Simulation summary

Calculations on tetragonal Cd2GeS4 (I-42m) with vdW-DF-cx (remark: doubtful: it includes the strain energy of another functional's geometry) yield an energy of formation of -0.56 eV per atom.